Calculated properties

Bi(C6H5O2)(H2O)6²⁺ (aq), distorted pentagonal bipyramidal, singlet, ligand bound by 1 phenolic O, protonated at phenolic O; ligand, in any protonation state: catecholate
functional: B3LYP-D4/C-PCM with no outer waters
bond length from Bi to the ligand's phenolic O: 2.175 Å
shortest bond length from Bi to water: 2.473 Å
longest bond length from Bi to water: 2.723 Å